First-principles data

We ran RPBE//rev-vdW-DF2 on AlH(iPr-amd) adsorbed on Al-terminated θ-CuAl2(001) (iPr-amd: N,N'-diisopropylacetamidinate) (remark: the same calculation in rev-vdW-DF2 missed its lab check) and found that its formation energy taking Al(s), CH4(g), NH3(g) and H2(g) as the reference states is 8.19 eV.
When CH3C(CH3)OH/Rh(111) is calculated with r2SCAN+rVV10//rev-vdW-DF2 (remark: the same calculation in rev-vdW-DF2 missed its lab check; the slab's lower magnetic state isn't used), the E_f [CH4(g)/H2O(g)/H2(g) reference] is 1.75 eV.
We ran hybrid DFT (HSE06) on an interstitial N2 molecule in a-InZnO with In:Zn = 2:1 (at a void-edge site hosting molecular N2 at q = 0, neither N coordinated to a metal, E_F = E_C, N2 gas reference) (remark: a learned potential made the glass; not checked against measurements; without dispersion; one site in one model) and found that its charged-state formation energy (q = 0) is 0.77 eV.
When near-interface V_O in a SiO2/Si3N4 stack (a-SiO2 side, 4.1 Å from interface 2, site with 2 Si nearest neighbors, Fermi level at the valence band maximum of a-Si3N4, O2 molecule reference) is calculated with HISS (remark: one site in one model; includes a wider rearrangement of the stack; not converged with the cell's size; not checked against measurements), the ΔH_f (q = -2) is 12.15 eV.
When CH3CH2O adsorbed on Mo(110) is calculated with optB88-vdW//rev-vdW-DF2 (remark: the same calculation in rev-vdW-DF2 missed its lab check), the E_f [CH4(g)/H2O(g)/H2(g) reference] is -0.27 eV.
When an O vacancy near the interface of HfO2/SiO2 on the Si(001) substrate (2.1 Å into the amorphous SiO2 from interface 2, the first interface of SiO2 with HfO2, at a site bonded to 2 Si, Fermi level at the VBM of Si, against O2 molecules) is calculated with hybrid DFT (HSE06) (remark: one site in one model; not checked against measurements), the ΔH_f (q = 0) is 5.14 eV.
We ran optB88-vdW//rev-vdW-DF2 on Ir(CO)4 adsorbed on Ir(111) (remark: the same calculation in rev-vdW-DF2 missed its lab check; a ligand is bound by another atom than usual; some starts fell apart, so it may be short-lived) and found that its formation energy taking Ir(s), CH4(g), H2O(g) and H2(g) as the reference states is 4.72 eV.
When the O-site Cl dopant in a-Ga2O3 (O site initially coordinated by four Ga (1.86, 1.94, 2.05, 2.08 Å), Fermi level at the CBM, chemical potentials from ½Cl2 and ½O2) is calculated with HISS (remark: a learned potential made the glass; not checked against measurements; one site in one model; the ion has left its site, so it's more like an interstitial near a neutral vacancy; includes a lasting rearrangement of the glass), the charged-state formation energy (q = -1) is 2.94 eV.
We ran HSE06 (relaxed in HSE06) on Cl_O in a-InGaZnO4 (cooling rate 270 K/ps) (O site, originally CN = 4 with r(O–Ga) = 1.90, 2.04 Å and r(O–In) = 2.12, 2.30 Å, E_C − E_F = 0, w.r.t. ½Cl2 and ½O2) (remark: a learned potential made the glass; not checked against measurements; one site in one model; includes a lasting rearrangement of the glass) and found that its charged-state formation energy (q = +1) is 2.29 eV.
When Ru adatom bearing a cyclic C(CHCH3)CHCHCHCHCH ligand on Ru(0001) is calculated with optB88-vdW//rev-vdW-DF2 (remark: the same calculation in rev-vdW-DF2 missed its lab check), the ΔE_f (vs. Ru(s), CH4(g), H2(g)) is 6.77 eV.
We ran DFT (r2SCAN) on O-vacancy defect near the interface of an amorphous SiO2 film on amorphous InGaZnO4 (model #2) (site with 1 Ga, 1 In and 1 Zn neighbors in amorphous InGaZnO4, 3.4 Å away from interface 2, electron chemical potential at the a-InGaZnO4 VBM, with respect to O2 molecules) (remark: one site in one model; includes a wider rearrangement of the stack; a lower structure may be missing; not checked against measurements) and found that its ΔH_f (q = +2) is 1.48 eV.
When adsorbed CH3CH(CH3)NCHC on Si-terminated CoSi2(111) is calculated with rev-vdW-DF2 (remark: this method missed its lab check), the E_f [CH4(g)/NH3(g)/H2(g) reference] is 4.48 eV.
We ran optB88-vdW//rev-vdW-DF2 on Ti(N(CH3)2)2 adsorbed on Si/Ti-terminated C54-TiSi2(131) (axes a < b < c) (remark: the same calculation in rev-vdW-DF2 missed its lab check) and found that its formation energy taking Ti(s), CH4(g), NH3(g) and H2(g) as the reference states is -0.30 eV.
When Ru(PF3)3 on the Ru/Si-terminated CsCl-type RuSi(110) surface is calculated with r2SCAN+rVV10//rev-vdW-DF2 (remark: the same calculation in rev-vdW-DF2 missed its lab check), the formation energy taking Ru(s), HF(g), PH3(g) and H2(g) as the reference states is -8.60 eV.
When Al(N(CH3)2)(CH3) adsorbed on Al-terminated Al3Ti(110) is calculated with rev-vdW-DF2 (remark: this method missed its lab check), the formation energy taking Al(s), CH4(g), NH3(g) and H2(g) as the reference states is 0.52 eV.
When SiCl2F adsorbed on Si-terminated Mo3Si(110) is calculated with r2SCAN+rVV10//rev-vdW-DF2 (remark: the same calculation in rev-vdW-DF2 missed its lab check), the formation energy (gas-phase reference states: HF, SiH4, HCl, H2) is -4.18 eV.